The band of the torsion of CH3 bonded to N (mixed with the skeletal bend at Si bonded to two C, N and O; skeletal bend at Si bonded to four O; 2 modes per cell) at the reacting site after the step O-H* + SiMe3(NMe2) → O-SiMe2(NMe2)* + CH4 on amorphous SiO2 with 4.1 OH per nm² (1.5 nm² cell) was studied in r2SCAN+rVV10 (remark: not checked against measurements; one small patch, and a learned potential made the glass; noisy force constants; the product may have lower forms; less sure, as it couples to atoms that were held), where its infrared intensity I⊥ (per cell, field perpendicular to the surface plane) equals 1.0 km/mol.

The band of the C-C stretch of CH bonded to two C and Hf (2 modes per cell) at the reacting site after the step Si-H* + HfCp(NMe2)3 → Si-Hf(C5H5)(NMe2)2* + HNMe2 on hydrogen-terminated silicon (100)-(2×1) with one hydrogen atom at each end of every dimer (slab model with a cell area of 1.2 nm²) was studied in rev-vdW-DF2 (remark: not checked against measurements; the product may have lower forms), where its infrared intensity I⊥ (per cell, field perpendicular to the surface plane) equals 0.3 km/mol.